At the rev-vdW-DF2 level, OH_ads → H_ads + O_ads on the (10-15) surface of ruthenium (remark: not checked against measurements) shows an energy of reaction with all species adsorbed separately of -0.39 eV.
According to RPBE//rev-vdW-DF2, the reaction MoHCp2* → MoH(Cp)* + (Cp)* on Mo(321) (remark: this method puts whole depositions too far uphill) has an energy of reaction with all species adsorbed separately of -0.89 eV.